Computed values

ωB97M-V//ωB97X-D3(BJ) run on gaseous Zr(MeCp)(OMe)⁺, cation of: methoxo(methylcyclopentadienyl)zirconium finished: spin multiplicity of the ground state = 2
ωB97M-V//ωB97X-D3(BJ) run on gaseous ZrF(NMe2)⁻, anion of: (dimethylamido)fluorozirconium finished: spin multiplicity of the ground state = 2
ωB97M-V//ωB97X-D3(BJ) run on gaseous IrCl2 finished: ground-state spin multiplicity = 4
ωB97M-V//PBE0-D3(BJ) run on gaseous PdF2 (remark: spin-orbit coupling is treated only roughly; a ground state's spin is unsure) finished: ground-state spin multiplicity = 3
ωB97M-V//PBE0-D3(BJ) run on gaseous Rh(hfac)(CO)2, hfac: hexafluoroacetylacetonate finished: ground-state spin multiplicity = 1
ωB97M-V//ωB97X-D3(BJ) run on gaseous RuEt(CO)2⁺, cation of: dicarbonyl(ethyl)ruthenium finished: spin multiplicity of the ground state = 1
ωB97M-V//ωB97X-D3(BJ) run on gaseous CoI2⁻, anion of: cobalt diiodide finished: spin multiplicity of the ground state = 3
ωB97M-V//PBE0-D3(BJ) run on gaseous Cu(guan), guan: N,N'-diisopropyl-2-dimethylamidoguanidinato finished: ground-state spin multiplicity = 1
ωB97M-V//ωB97X-D3(BJ) run on gaseous CuCp(OH)⁺, cation of: (cyclopentadienyl)(hydroxo)copper finished: spin multiplicity of the ground state = 3
ωB97M-V//ωB97X-D3(BJ) run on gaseous BeCl⁻, anion of: beryllium monochloride finished: spin multiplicity of the ground state = 1
ωB97M-V//ωB97X-D3(BJ) run on gaseous Ta(SH), name: (sulfanyl)tantalum (remark: a ground state's spin is unsure) finished: spin multiplicity of the ground state = 3
ωB97M-V//ωB97X-D3(BJ) run on gaseous H2NO⁺, cation of: aminoxyl radical finished: spin multiplicity of the ground state = 1
ωB97M-V//ωB97X-D3(BJ) run on gaseous RuClBr, name: bromochlororuthenium finished: spin multiplicity of the ground state = 5
ωB97M-V//PBE0-D3(BJ) run on gaseous Co(C5Me5)2 finished: ground-state spin multiplicity = 2
ωB97M-V//ωB97X-D3(BJ) run on gaseous BF(NH3), name: amminefluoroboron finished: spin multiplicity of the ground state = 1
ωB97M-V//ωB97X-D3(BJ) run on gaseous MoCpBr2⁻, anion of: dibromo(cyclopentadienyl)molybdenum finished: spin multiplicity of the ground state = 3
ωB97M-V//ωB97X-D3(BJ) run on gaseous ZrCp2, name: bis(cyclopentadienyl)zirconium finished: spin multiplicity of the ground state = 3
ωB97M-V//ωB97X-D3(BJ) run on gaseous PtOCl2⁻, anion of: dichlorooxoplatinum finished: spin multiplicity of the ground state = 2
ωB97M-V//ωB97X-D3(BJ) run on gaseous Mo(allyl)3⁺, cation of: tris(allyl)molybdenum (remark: a ground state's spin is unsure) finished: spin multiplicity of the ground state = 1
ωB97M-V//ωB97X-D3(BJ) run on gaseous MoCl(NCMe)⁻, anion of: (acetonitrile)chloromolybdenum (remark: spin-contaminated) finished: spin multiplicity of the ground state = 5
ωB97M-V//PBE0-D3(BJ) run on gaseous VHCl3 finished: ground-state spin multiplicity = 2
ωB97M-V//PBE0-D3(BJ) run on gaseous Rh(MeCp)(chd), chd: 1,3-cyclohexadiene finished: ground-state spin multiplicity = 1
ωB97M-V//PBE0-D3(BJ) run on gaseous ReMe(CO)5 finished: ground-state spin multiplicity = 1
ωB97M-V//ωB97X-D3(BJ) run on gaseous MoCp(allyl)(CO)⁺, cation of: (allyl)(carbonyl)(cyclopentadienyl)molybdenum finished: spin multiplicity of the ground state = 2